amorphous W54N36O10 (a-W54N36O10), prepared by the melt-quenching technique
functional: DFT-PBEsol
remark: a learned potential made the glass
representative O-to-nearest-O distance: 2.83 Å
typical nearest-neighbour distance from O to N: 2.57 Å
typical nearest-neighbour distance from O to W: 1.98 Å
representative N-to-nearest-N distance: 2.65 Å
typical nearest-neighbour distance from N to W: 1.99 Å
representative W-to-nearest-W distance: 2.67 Å